When GaAl2BAs4 [P3m1] is calculated with PBEsol (remark: doubtful: the gap is so narrow that the bands may be crossed or inverted), the computed energy band gap is 0.06 eV.
When rhombohedral Mg2Cd3S4Se [R3m, rhombohedral] (biaxial ε_∥ = -0.75%, (10-10) plane) is calculated with HSE06, the cell volume per atom is 24.8 A^3/atom.
We ran r2SCAN+D3(BJ) on chalcostibite copper antimony disulphide and found that its computed energy band gap is 0.96 eV. Measurements on CuSbS2 (Pnma) find an optical gap of 1.5 eV (surface oxidised to antimony oxide, optical measurements).
When SnHg2Cd2S5 [Imm2] is calculated with PBEsol, the lowest zone-centre optic mode frequency (negative when imaginary) is -38.58 cm⁻¹.